First-principles data

| compound | case | functional | remark | In 1s binding energy shift in the initial-state approximation, relative to the In mean in the pristine film [eV] | defect-induced initial-state shift in the In 1s binding energy of the same atom [eV] |
|---|---|---|---|---|---|
| amorphous InGaZnO4 of low density (4.75 g/cm³) | In atom (bonded to 4 O; to 5 O without the defect; 3.37 Å from the defect) at an O vacancy holding two H (charge +2; as one H on metal and a hydroxyl; the missing O was bonded to 2 In and 1 Zn; nearest metals In at 2.0 Å, Zn at 2.5 Å, Zn at 2.8 Å, Zn at 3.7 Å and Ga at 4.0 Å) | r2SCAN | not checked against measurements; a learned potential made the glass; includes a lasting rearrangement of the glass; without the cell's charged background, about 0.2 eV higher per unit of positive charge; with the core hole its sign may differ | 0.48 | 0.39 |